We ran r2SCAN, of the electrons alone, at long wavelengths on K2GeF6 (P-3m1) and found that its birefringence is 0.012 and its refractive index n is 1.434. In experiments on it, the refractive index is 1.383 (at 589 nm, middle principal value). When Cd3BeTe4 (cadmium beryllium telluride) (P-43m) is calculated with r2SCAN, of the electrons alone, at long wavelengths, the birefringence is 0.000 and the refractive index n is 2.725. When Tl2HgSnSe4 (thallium mercury tin selenide) (I-42m) is calculated with r2SCAN, of the electrons alone, the birefringence is 0.233 and the refractive index n is 3.045. We ran r2SCAN, of the electrons alone, at long wavelengths on K2TiF6 (P-3m1) and found that its birefringence is 0.018 and its refractive index n is 1.510. As measured, it has a refractive index of 1.475 (at 589 nm).